Computed values

Sn<sub>3</sub>GaSc<sub>2</sub>, (001)-oriented film, thickness t ≈ 8 Å (ordered-cell indices), Al substitution at the outermost Sn sites by HSE06 (remark: doubtful) → density of states within about 0.2 eV of the Fermi level 0.760 states/eV per atom
orthorhombic HgBa<sub>2</sub>AsP (space group Cmc2<sub>1</sub>) by HSE06 → energy of formation -1.00 eV/atom
CsMnCl3 (space group R3m), In substituting for Mn (site 2 of 3), 1 in 6 by LDA (remark: doubtful: the moment doesn't fit the electron count, so bands are partly filled on this k-mesh) → computed widest gap near the Fermi level 0.329 eV, computed gap between filled and empty levels 0.000 eV
monoclinic AlIn<sub>2</sub>As<sub>2</sub>Sb(010) surface (space group Cm), 6.5 Å thick film by r²SCAN → electron affinity 4.53 eV
AgInTe2 (space group I-42d), Lu substituting for In, 1 in 8 by SOGGA → substitution energy -1.41 eV
monoclinic SnZrSSe<sub>3</sub> (space group Pm), two-dimensional structure, layer number N = 1 by HSE06+D3 (remark: doubtful) → ionization energy 6.51 eV
tetragonal Ti<sub>2</sub>WHfO<sub>8</sub> (space group P-4m2), tungsten-site molybdenum, 1/4 substitution by PET-MAD-S 1.6 (machine-learned potential) → substitution energy -0.28 eV
hexagonal Co<sub>3</sub>Rh (space group P6<sub>3</sub>/mmc), neutral carbon interstitial, supercell of 24 atoms by r²SCAN → density of states within about 0.4 eV of the Fermi level 0.773 states/eV per atom, spin polarisation near the Fermi level -59.81 %, largest spin moment on one atom 2.037 μB